Simulation summary

1. BaNi5Sb3 (Cmcm, orthorhombic): DFT-r2SCAN formation energy per atom -0.38 eV per atom
2. chalcopyrite AgAlS2: DFT-HSE06 formation energy per atom -0.91 eV per atom
3. zircon-type TbCrO4: DFT-r2SCAN formation energy per atom -2.85 eV per atom
4. AcAs (Fm-3m): DFT-r2SCAN formation energy per atom -1.78 eV per atom
5. BaMg6Zn2 (P4/mmm, tetragonal): vdW-DF-cx formation energy per atom -0.10 eV per atom
6. Ti5Al2CN2 (R-3m, rhombohedral): DFT-r2SCAN formation energy per atom -1.22 eV per atom
7. K2TiO3 (Cmcm, orthorhombic): DFT-r2SCAN formation energy per atom -2.65 eV per atom [measured: formation enthalpy -1610 kJ/mol]
8. ordered ZnTe0.5S0.5 (I-42d, tetragonal): DFT-r2SCAN formation energy per atom -0.74 eV per atom
9. Na5Cu3(HAsO4)(AsO4)3 (P1, triclinic): r2SCAN+U formation energy per atom -1.58 eV per atom
10. BaCaMgP2 (P3m1, trigonal): DFT-r2SCAN formation energy per atom -1.21 eV per atom
11. Na2NiS2 (Cmc21, orthorhombic): HSE06+D3 formation energy per atom -1.07 eV per atom
12. Sr3Al2O6 (I4/mmm, tetragonal): DFT-r2SCAN formation energy per atom -3.17 eV per atom [measured: Sr3Al2O6 (Pa-3): formation enthalpy -3544.7 kJ/mol (298 K)]
13. MgFeBr4 (R-3m, rhombohedral): r2SCAN+U formation energy per atom -1.28 eV per atom
14. Ge2Te3 (R-3, rhombohedral): DFT-HSE06 formation energy per atom -0.07 eV per atom
15. UGeTe4 (Cmc21, orthorhombic): DFT-r2SCAN formation energy per atom -0.57 eV per atom
16. CuAlS2 (P-4m2): DFT-r2SCAN formation energy per atom -0.97 eV per atom
17. bixbyite Dy2O3: PBE0 formation energy per atom -3.74 eV per atom [measured: formation enthalpy -1863.1 kJ/mol (298 K)]
18. Na4Ca2MgGe2N6 (C2/m, monoclinic): DFT-r2SCAN formation energy per atom -0.52 eV per atom
19. Ag2BeSnTe4 (I-4, tetragonal): DFT-r2SCAN formation energy per atom -0.24 eV per atom
20. Lu3Sb5O12 (I-43m, cubic): DFT-r2SCAN formation energy per atom -2.38 eV per atom
21. Na2BaGeTe4 (I-42m): DFT-HSE06 formation energy per atom -0.97 eV per atom
22. CuGaSiSe4 (I-4, tetragonal): DFT-r2SCAN formation energy per atom -0.55 eV per atom
23. Ti2SnO6 (Pnnm, orthorhombic): r2SCANh formation energy per atom -2.84 eV per atom
24. orthorhombic HoNiO3: DFT-r2SCAN formation energy per atom -2.57 eV per atom